DFT results

Q: What does DFT (r2SCAN) give for monoclinic aluminum tantalate in P2/c?
A: The theoretical energy gap is 4.23 eV.

Q: What does revTPSS give for tetragonal ScPd15Cu4 in P4/mmm?
A: The theoretical energy gap is 0.00 eV.

Task: estimate the hybrid DFT (HSE06) result for delafossite PrCuO2 (remark: 4f levels left out).
Answer: theoretical energy gap 3.72 eV

Q: What does DD-r²SCANH with spin-orbit coupling give for hexagonal Ga2Si3O9 in P63/mcm?
A: The theoretical energy gap is 5.72 eV.

Q: What does HSE06+D3 give for Mg4Te3S in Pmm2?
A: The theoretical energy gap is 2.69 eV.

Task: estimate the hybrid DFT (HSE06) result for monoclinic Sc2Br3 in C2/m.
Answer: theoretical energy gap 1.10 eV

Task: estimate the an optimally tuned hybrid with spin-orbit coupling result for La2Si3O9 in P63/m.
Answer: theoretical energy gap 7.66 eV

Q: What does hybrid DFT (HSE06) give for triclinic Sr4Sn11IrO16 in P1?
A: The theoretical energy gap is 1.87 eV.